First-principles data

r²SCAN predicts that Sn2(SO4)3 [P-1, no. 2] has a wavenumber of the most intense infrared band of 1129 cm⁻¹, an absolute infrared intensity of the most intense band of 2319 km/mol, an infrared intensity sum of 13665 km/mol and a frequency of the highest polar LO mode of 1347 cm⁻¹.

r²SCAN gives Cu4Mo5O17 [P-1] a wavenumber of the most intense infrared band of 582 cm⁻¹, an absolute infrared intensity of the most intense band of 7679 km/mol, an infrared intensity sum of 23055 km/mol and a frequency of the highest polar LO mode of 904 cm⁻¹.

r²SCAN predicts that Bi4Ta2O11 [P-1, no. 2] has a wavenumber of the most intense infrared band of 136 cm⁻¹, an absolute infrared intensity of the most intense band of 4288 km/mol, an infrared intensity sum of 26814 km/mol and a frequency of the highest polar LO mode of 871 cm⁻¹.

r²SCAN+rVV10 and r²SCAN gives In2Te2S [Imm2, no. 44] a wavenumber of the most intense infrared band of 333 cm⁻¹, an absolute infrared intensity of the most intense band of 473 km/mol, an infrared intensity sum of 1128 km/mol and a frequency of the highest polar LO mode of 359 cm⁻¹.

r²SCAN+U gives Cs3NiF7 [P4/mbm] a wavenumber of the most intense infrared band of 635 cm⁻¹, an absolute infrared intensity of the most intense band of 641 km/mol, an infrared intensity sum of 1587 km/mol and a frequency of the highest polar LO mode of 662 cm⁻¹.

r²SCAN predicts that Sn2ClF3 [P213, no. 198] has a wavenumber of the most intense infrared band of 314 cm⁻¹, an absolute infrared intensity of the most intense band of 551 km/mol, an infrared intensity sum of 2346 km/mol and a frequency of the highest polar LO mode of 461 cm⁻¹.

r²SCAN+rVV10 and r²SCAN gives CuZn2AlTe4 [I-42m, no. 121] a wavenumber of the most intense infrared band of 308 cm⁻¹, an absolute infrared intensity of the most intense band of 511 km/mol, an infrared intensity sum of 1308 km/mol and a frequency of the highest polar LO mode of 320 cm⁻¹.

r²SCAN gives BeCdGe2As4 [I-4] a wavenumber of the most intense infrared band of 440 cm⁻¹, an absolute infrared intensity of the most intense band of 716 km/mol, an infrared intensity sum of 1531 km/mol and a frequency of the highest polar LO mode of 473 cm⁻¹.

r²SCAN predicts that LiInSi2O6 [C2/c, no. 15] has a wavenumber of the most intense infrared band of 858 cm⁻¹, an absolute infrared intensity of the most intense band of 1301 km/mol, an infrared intensity sum of 7298 km/mol and a frequency of the highest polar LO mode of 1155 cm⁻¹.

r²SCAN+rVV10 and r²SCAN predicts that AgMgInSe3 [Cm, no. 8] has a wavenumber of the most intense infrared band of 301 cm⁻¹, an absolute infrared intensity of the most intense band of 239 km/mol, an infrared intensity sum of 1146 km/mol and a frequency of the highest polar LO mode of 323 cm⁻¹.

r²SCAN gives Na2CaP4O12 [P4/nbm, no. 125] a wavenumber of the most intense infrared band of 958 cm⁻¹, an absolute infrared intensity of the most intense band of 4097 km/mol, an infrared intensity sum of 11923 km/mol and a frequency of the highest polar LO mode of 1354 cm⁻¹.

r²SCAN+rVV10 and r²SCAN gives Cs2Se [Pnma] a wavenumber of the most intense infrared band of 97 cm⁻¹, an absolute infrared intensity of the most intense band of 73.2 km/mol, an infrared intensity sum of 258 km/mol and a frequency of the highest polar LO mode of 141 cm⁻¹.

r²SCAN+U+rVV10 and HSE06 gives CoMn3O8 [R-3m, no. 166] a wavenumber of the most intense infrared band of 487 cm⁻¹, an absolute infrared intensity of the most intense band of 5615 km/mol, an infrared intensity sum of 11904 km/mol and a frequency of the highest polar LO mode of 719 cm⁻¹.

r²SCAN+U and HSE06 gives V3O7 [C2/c, no. 15] a wavenumber of the most intense infrared band of 467 cm⁻¹, an absolute infrared intensity of the most intense band of 1597 km/mol, an infrared intensity sum of 14448 km/mol and a frequency of the highest polar LO mode of 1101 cm⁻¹.

PBEsol+U predicts that ZnV2O4 [I41/a, no. 88] has a wavenumber of the most intense infrared band of 456 cm⁻¹, an absolute infrared intensity of the most intense band of 2149 km/mol, an infrared intensity sum of 5068 km/mol and a frequency of the highest polar LO mode of 669 cm⁻¹.

r²SCAN predicts that La2InRhO6 [P21/c, no. 14] has a wavenumber of the most intense infrared band of 401 cm⁻¹, an absolute infrared intensity of the most intense band of 1101 km/mol, an infrared intensity sum of 8056 km/mol and a frequency of the highest polar LO mode of 627 cm⁻¹.

PBEsol+U gives SrV3O7 [Pmmn, no. 59] a wavenumber of the most intense infrared band of 548 cm⁻¹, an absolute infrared intensity of the most intense band of 2225 km/mol, an infrared intensity sum of 7091 km/mol and a frequency of the highest polar LO mode of 1048 cm⁻¹.

r²SCAN predicts that monoclinic KHoW2O8 has a wavenumber of the most intense infrared band of 606 cm⁻¹, an absolute infrared intensity of the most intense band of 1851 km/mol, an infrared intensity sum of 11107 km/mol and a frequency of the highest polar LO mode of 946 cm⁻¹.

Measurements on CaSe (Fm-3m) find a zone-centre LO phonon of 220 cm⁻¹. r²SCAN+rVV10 and r²SCAN gives rock-salt CaSe [Fm-3m, no. 225] a wavenumber of the most intense infrared band of 186 cm⁻¹, an absolute infrared intensity of the most intense band of 596 km/mol, an infrared intensity sum of 596 km/mol and a frequency of the highest polar LO mode of 269 cm⁻¹.

r²SCAN predicts that SrInF5 [C2/c, no. 15] has a wavenumber of the most intense infrared band of 521 cm⁻¹, an absolute infrared intensity of the most intense band of 401 km/mol, an infrared intensity sum of 1537 km/mol and a frequency of the highest polar LO mode of 599 cm⁻¹.

GGA-PBEsol predicts that cubic Gd2O3 has a wavenumber of the most intense infrared band of 259 cm⁻¹, an absolute infrared intensity of the most intense band of 1679 km/mol, an infrared intensity sum of 4223 km/mol and a frequency of the highest polar LO mode of 568 cm⁻¹.

r²SCAN+rVV10 and r²SCAN predicts that wurtz-stannite AgCd2GaSe4 [Pmn21, no. 31] has a wavenumber of the most intense infrared band of 244 cm⁻¹, an absolute infrared intensity of the most intense band of 178 km/mol, an infrared intensity sum of 1250 km/mol and a frequency of the highest polar LO mode of 260 cm⁻¹.

r²SCAN predicts that ZnF2 [Pbcn] has a wavenumber of the most intense infrared band of 341 cm⁻¹, an absolute infrared intensity of the most intense band of 153 km/mol, an infrared intensity sum of 676 km/mol and a frequency of the highest polar LO mode of 507 cm⁻¹.

r²SCAN and HSE06 predicts that perovskite NaOsO3 has a wavenumber of the most intense infrared band of 600 cm⁻¹, an absolute infrared intensity of the most intense band of 2407 km/mol, an infrared intensity sum of 11277 km/mol and a frequency of the highest polar LO mode of 829 cm⁻¹.